Simulation summary

Crystal, System, Method, Remark, Segregation energy from the film's middle (negative if favorable) [eV per Ca]
free-standing (-111) slab of monoclinic (P21/c) HfO2 with 6 cation layers, "no surface passivation, Ca incorporated on Hf sites of the uppermost cation layer, 1 per 44 Å² cell along with 1 oxygen vacancy", one-shot HSE06 on r2SCAN+rVV10 orbitals and geometries, the same calculation in r2SCAN+rVV10 missed its lab check, -2.195